When a C atom (bonded to 3 H and Ga; one of 3 alike) of intact adsorbed GaMe3 on (101)-oriented α-cristobalite SiO2 with surface concentrations of 2.4 × 10¹⁴ OSi(CH3)3/cm² and 2.4 × 10¹⁴ OH/cm² (coverage = 0.61/nm2) is calculated with HSE06 ΔSCF on r2SCAN+rVV10 geometries (remark: its lab check passed, but had no case like this; one of several forms of this termination), the C 1s XPS peak position on a binding-energy scale zeroed at the adsorbate-free surface's vacuum level and calibrated with one measured line is 288.09 eV.
When an O vacancy near the monoclinic-HfO2(001)/amorphous-SiO2 interface (2.2 Å into the amorphous SiO2 from interface 1, total charge 0, reaction: among the atoms of Si-Si + HF, a step that breaks Hf-F, O-Si, Si-F, Si-O and Si-H and forms Si-H and Si-F) is calculated with r2SCAN+rVV10 (remark: one path at one site in one model; not checked against measurements), the initial-state energy relative to the isolated neutral site and gas-phase HF is -3.83 eV and the relative energy of the final state (zero: separated neutral site and HF gas molecule) is -2.00 eV.
We ran scalar-relativistic r2SCAN on an isolated neutral V–Tl atom pair (for the lowest state found, signed by the polarity of the thallium end) and found that its μ(R = 0.7 Å) is -2.87 D, its μ(R = 0.8 Å) is -2.33 D, its μ(R = 0.9 Å) is -2.67 D, its μ(R = 1 Å) is -3.28 D, its μ(R = 1.1 Å) is 0.94 D and its μ(R = 1.2 Å) is -0.09 D.
We ran r2SCAN+rVV10 on HfCp2Cl2 adsorbed on Mo(110), with half a layer of O in threefold hollows (2×1) (associative (non-dissociative) adsorption at 0.89 nm⁻²) and found that its net Bader charge of the adsorbate is 0.13 e and its adsorbate-induced work function change is -1.65 eV.
We ran ωB97M-V/C-PCM//B3LYP-D4 on the aqueous cleavage of the Si-N bond of Si(NH2)2(OH)-NHSiH3 (a cluster model of silicon nitride) by HCl (3 further explicit waters, etchant at 1 mol/L, its parts already together, associative path) (remark: this method missed its lab check; the change with temperature is unreliable; probably overstates the barrier, as another protonated group would leave first; ωB97M-V's Si-N barriers are far below those from measured etch rates) and found that its log10 of the Eyring rate constant per bond (s⁻¹) at 80 °C and 1 M preassociated etchant is -3.4.
We ran r2SCAN on F at the N position (F_N) in wurtzite gallium(III) nitride (space group P63mc) (charge 0, atom: N with 4 Ga at 1.91 to 1.97 Å, 3.4 Å from the defect) and found that its QTAIM atomic charge of N in the ground state is -1.60 e and its N Bader charge variation ΔQ with respect to the perfect lattice is 0.01 e.
We ran PBE0-D3(BJ)/SMD//B3LYP-D4 with no outer waters on the aqueous conversion of [HfF(H2O)7]³⁺ (dodecahedral, singlet) to [HfF(H2O)8]³⁺ (tricapped trigonal prismatic, singlet) (stoichiometry completed with H₂O(l)) (remark: not checked against measurements) and found that its standard Gibbs energy change (ΔG°, 25 °C) is 30.1 kJ/mol.
When an O atom (bonded to 3 In at 2.04 to 2.08 Å) in amorphous indium-gallium oxide (1:1 In:Ga) (sample 2, generated by quenching, no defect introduced) is calculated with HSE06 on r2SCAN geometries (remark: such values missed their lab check; a learned potential made the glass), the oxygen-17 quadrupolar coupling C_Q is 6.22 MHz.
When Rh5/Ru(0001) (lowest-energy non-flat-lying structure) is calculated with r2SCAN+rVV10, the shortest Rh-Rh distance in the cluster is 2.45 Å, the shortest bond length to surface Ru is 2.47 Å, the Σq_Bader over the cluster atoms is -0.46 e, the net Hirshfeld spin moment of the cluster is 0.0 Bohr magnetons and the E_adh (vs. isolated cluster at its as-adsorbed geometry, positive if bound) is 13.18 eV.
We ran DD-RSH-CAM on an interstitial Cu atom (Cu_i) in polar orthorhombic hafnium dioxide (space group Pca21) (remark: a lower state may be missing; the carriers may be the host's own; less sure for a partly filled d or f shell; a charge may not be stable; this method missed its lab check) and found that its (2+/3+) CTL above the VBM is 0.20 eV and its (2+/3+) CTL below the CBM is 6.90 eV.
When N on O's site in amorphous In-Ga-Zn oxide (In:Ga:Zn = 2:1:2) (at an O site originally bonded to Ga at 1.94 Å, Zn at 1.98 Å, Zn at 1.99 Å, In at 2.22 Å) is calculated with HSE06 (remark: a learned potential made the glass; not checked against measurements, and a related check on crystals missed; a single hole may be bound too weakly; one site in one model; includes a lasting rearrangement of the glass), the correlation energy U including structural relaxation is -0.42 eV.
We ran r2SCAN on an O atom (bonded to 2 Ga and 1 Zn; 2.67 Å from the defect) at interstitial H (charge +1; as a hydroxyl; nearest metals In at 2.6 Å, In at 2.6 Å, Ga at 2.8 Å, Zn at 3.4 Å and In at 3.5 Å) in underdense amorphous InGaZnO4 of density 4.75 g/cm³ (remark: not checked against measurements; a learned potential made the glass; without the cell's charged background, about 0.2 eV higher per unit of positive charge; with the core hole its sign may differ) and found that its initial-state O 1s core-level shift (CLS) from the mean O binding energy in the defect-free film is 0.24 eV and its initial-state ΔBE(O 1s) vs. the same atom without the defect is 0.22 eV.
We ran HSE06 on a Si dangling bond (backed by three Si, a centre of the Pb family) near the interface of nitrided SiO2 on Si(001) (in the silicon, 1.0 Å away from interface 1) (remark: one site in one model; one charge is only metastable; this method failed its lab check) and found that its Et − Ev (+1/0), Si is -0.23 eV, its Ec − E(+1/0), Si is 1.35 eV, its (+1/0) charge transition level above the VBM of amorphous SiO2 is 3.59 eV and its Ec − E(+1/0), amorphous SiO2 is 3.89 eV.
When the reaction 86 TiAl(s) + [Al(N(CH3)2)3]2(g) → 44 TiAl2(s) + 6 Ti2N(s) + 18 TiH2(s) + 12 TiC(s) is calculated with RPBE//rev-vdW-DF2 (remark: this method missed its lab check, putting depositions too far uphill), the ΔE_rxn (electronic) is -40.90 eV, the ΔrG at 200 °C, pi = 1 bar for every gas is -39.25 eV, the ΔrG at 300 °C, pi = 1 bar for every gas is -38.27 eV and the ΔrG at 400 °C, pi = 1 bar for every gas is -37.35 eV.
We ran rev-vdW-DF2 on an ordered monolayer of the carboxylic acid C5H10O2 (R-COOH → RCOO* + ½ H2, R = butyl) on Co(0001) (clean surface) (5.44 × 10¹⁴ molecules/cm², 2 per cell) (remark: this kind of calculation missed its lab check) and found that its film thickness from the topmost atom of the uncoated substrate to the topmost atom of the monolayer, ignoring hydrogen is 7.3 Å.
When the gas-phase reaction TiMe4 + NH3 → TiMe3(NH2) + CH4 is calculated with r2SCAN-D4//PBE0-D3(BJ) (remark: not checked against measurements), the ΔH_298K for the reaction is -112.3 kJ/mol.